First-principles data

With transition-state theory on optB88-vdW//r2SCAN+rVV10, we obtain for the reaction Ta(NtBu)(NMe2)3 → Ta(NtBu)(NMe2)2* + NMe2* (Ta(NtBu)(NMe2)3 = (tert-butylimido)tris(dimethylamido)tantalum) on bare Ru(0001) (1.01 nm² cell, gas at 10 Pa) (remark: r2SCAN+rVV10 missed its lab check on sticking probabilities; crowded by its periodic images) a log10 of the surface reaction rate constant relative to the adsorbed state, k in s⁻¹, T = 250 °C of 9.5.